Calculated properties

Q: What does r2SCAN+rVV10 give for Br2 La1 Rb1 Te1 (Cmcm)?
A: The electron effective mass m_e* along the a direction is 0.28 m0 and the electron effective mass along [001] is 0.29 m0.

Task: estimate the DFT (r2SCAN) result for Ag1 Ga2 Pd8 (C2/m).
Answer: small-sphere absorption in water over the 400–700 nm range 20 μm²/μm³ and small-sphere absorption in water over the 700–1350 nm range 4.5 μm²/μm³

Task: estimate the r2SCAN+rVV10 result for KCmGeSe4 (P2_1).
Answer: Ge–Se nearest-neighbor distance 2.32 Å, Cm–Se nearest-neighbor distance 2.96 Å and K–Se nearest-neighbor distance 3.30 Å

Q: What does r2SCAN+U+rVV10 give for I8 Mg1 Mn3 (R-3m)?
A: The Mn-projected spin moment magnitude from a calculation with spin-orbit coupling is 4.63 Bohr magnetons.

Q: What does DFT (r2SCAN) give for Mn1 Rh4 Sc3 (P4/mmm)?
A: The average QTAIM charge of Sc is 1.57 e, the average QTAIM charge of Mn is 0.76 e and the average QTAIM charge of Rh is -1.36 e.

Q: What does DFT (r2SCAN) give for K2 O12 Ru1 Te3 (R-3m)?
A: The magnetic moment per atom is 0.00 μB per atom.

Task: estimate the DFT (r2SCAN) result for Al1 Ca3 Zn1 (Cmcm).
Answer: color coordinate L* 80, colour parameter a* 6, color parameter b* 7 and chroma C* 9

Task: estimate the DFT (r2SCAN) result for Ca2MgCu4Ge3 (P-4m2).
Answer: Cu–Ge nearest-neighbor distance 2.37 Å, Mg–Cu nearest-neighbor distance 2.54 Å and Ca–Ge nearest-neighbor distance 3.13 Å

Q: What does r2SCAN+rVV10 give for C12H8I4N2O2Ru (P-1)?
A: The H–C nearest-neighbor distance is 1.08 Å, the C–O nearest-neighbor distance is 1.14 Å, the N–C nearest-neighbor distance is 1.34 Å, the Ru–C nearest-neighbor distance is 1.87 Å, the Ru–I nearest-neighbor distance is 2.71 Å and the distance between nearest iodine atoms is 2.82 Å.

Q: What does r2SCAN+U give for InCrAsO6 (P42nm)?
A: The size of the Cr NMR quadrupolar coupling C_Q is 30.7 MHz, the highest Cr NQR frequency is 15.5 MHz, the principal EFG component V_zz at the As site is 1.67 ×10²¹ V/m², the As quadrupolar asymmetry parameter η_Q is 0.89, the size of the As NMR quadrupolar coupling C_Q is 12.6 MHz and the highest As NQR frequency is 7.08 MHz.

Q: What does DFT (r2SCAN) give for Pd3Hg (I4/mmm)?
A: The resistivity × MFP, worst axis is 18.1 ×10⁻¹⁶ Ω m².

Task: estimate the r2SCAN+rVV10 result for Ir1 La3 Te2 (Fddd).
Answer: enthalpy of formation -1.50 eV per atom

Q: What does DFT (r2SCAN) give for Ag3 Ca4 Pt1 (Pm)?
A: The enthalpy of formation is -0.49 eV per atom.

Q: What does DFT (r2SCAN) give for Dy2BiO2 (I4/mmm)?
A: The color coordinate L* is 70, the colour parameter a* is 23, the color parameter b* is 43 and the chroma C* is 49.

Task: estimate the hybrid DFT (HSE06) result for Lu1 S2 Tl1 (R-3m).
Answer: computed electronic band gap 1.75 eV

Q: What does DFT (r2SCAN) give for Ag1 S2 Sc1 (C2/m)?
A: The mean atomic volume is 21.1 Å³ per atom.

Q: What does r2SCAN shifted to the HSE06 gap give for tetragonal LiYbF4?
A: The index of refraction at 589 nm for light polarized perpendicular to the c-axis is 1.44 and the refractive index for 589 nm light polarised parallel to the c-axis is 1.45.

Q: What does DFT (r2SCAN) give for Ba1 La1 Mg2 Rh1 (P4/mmm)?
A: The number of electrons in occupied 5p states per Ba atom is 5.9, the normalized first moment of the occupied Ba 5p projected density of states about E_F is -14.49 eV, the number of electrons in occupied 5d states per La atom is 2.8, the normalized first moment of the occupied La 5d projected density of states about E_F is -1.82 eV, the number of electrons in occupied 4f states per La atom is 0.3 and the normalized first moment of the occupied La 4f projected density of states about E_F is -1.67 eV.

Q: What does DFT (r2SCAN) give for CoSi (C2/m)?
A: The 11 component of the elastic stiffness tensor in Voigt notation is 472 GPa, the 12 component of the elastic stiffness tensor in Voigt notation is 163 GPa, the 13 component of the elastic stiffness tensor in Voigt notation is 145 GPa, the 22 component of the elastic stiffness tensor in Voigt notation is 325 GPa, the 23 component of the elastic stiffness tensor in Voigt notation is 152 GPa and the 33 component of the elastic stiffness tensor in Voigt notation is 391 GPa.

Q: What does r2SCAN+rVV10 give for Cs2 S1 Se2 Ti1 (P-1)?
A: The Ti–S nearest-neighbor distance is 2.33 Å, the Ti–Se nearest-neighbor distance is 2.33 Å and the Cs–Se nearest-neighbor distance is 3.60 Å.

Q: What does DFT (r2SCAN) give for In1 Sc2 Zn16 (R3m)?
A: The unscreened Drude plasma frequency ħω_p is 4.31 eV, the lowest of the three principal unscreened plasma energies is 4.16 eV, the lowest plasmon frequency is 12.63 eV, the solar absorptivity of the opaque material is 36 %, the luminous transmittance T_lum for a 10 nm thin film is 12 % and the energy width ΔE of the hyperbolic window is 0.00 eV.

Task: estimate the DFT (r2SCAN) result for Au1 Sn1 Ti2 (I4/mmm).
Answer: DOS(E_F) 0.24 per eV per atom

Task: estimate the r2SCAN+U result for MgZn2Ti3O8 (C2/m).
Answer: mean atoms-in-molecules (AIM) basin volume for Mg 4.5 Å^3, mean atoms-in-molecules (AIM) basin volume for Zn 10.8 Å^3, mean atoms-in-molecules (AIM) basin volume for Ti 7.5 Å^3 and mean atoms-in-molecules (AIM) basin volume for O 12.9 Å^3

Q: What does DFT (r2SCAN) give for La1 Ni1 Zn4 (P-6m2)?
A: The number of electrons in occupied 3d states per Zn atom is 10 and the normalized first moment of the occupied Zn 3d projected density of states about E_F is -7.48 eV.